Simulation summary

Q: What does r²SCAN give for LaCuO3 (space group Imma)?
A: The density of states within about 0.4 eV of the Fermi level is 0.244 states/eV per atom.

Q: What does SevenNet-0 (machine-learned potential) give for Ti7Mn2 (space group C2/m) (remark: without LO-TO splitting)?
A: The highest zone-center phonon is 227 cm⁻¹.